According to r2SCAN+rVV10, an isolated In adatom on H-covered Si(111) (H bound 1:1 to the top-layer Si atoms) (remark: a lower site between the capping atoms may have been missed) has a shortest adatom–H bond length at the saddle point of the hop with the lowest activation energy of 2.39 angstrom, a transition-state height above the clean surface's topmost atom, for the lowest-barrier hop of 0.89 angstrom, a net atomic charge from Bader analysis at the saddle of the easiest hop of 0.51 e and a size of the adatom's Hirshfeld spin moment at the activated state of the easiest hop of 0.22 μB.